Simulation summary

amorphous InGaZnO4 cooled from the melt at 3 K/ps, O atom (bonded to 1 Ga and 2 Zn; 2.99 Å from the defect) at an O vacancy (charge 0; the missing O was bonded to 1 Ga and 3 Zn; nearest metals Ga at 1.6 Å, Zn at 1.8 Å, Zn at 1.8 Å, Zn at 3.1 Å and Ga at 3.4 Å)
functional: DFT-r2SCAN
remark: not checked against measurements; a learned potential made the glass; with the core hole its sign may differ
initial-state O 1s binding-energy shift (relative to its element's mean in the defect-free film): 0.10 eV
initial-state O 1s binding-energy shift (relative to the same atom without the defect): 0.22 eV